* Ti$_2$NbB$_6$ (space group R$\bar{3}$m, rhombohedral): r²SCAN (remark: doubtful: it includes the strain energy of another functional's geometry) energy of mixing from TiB2 and NbB2 in the P6/mmm structure -16.95 meV/atom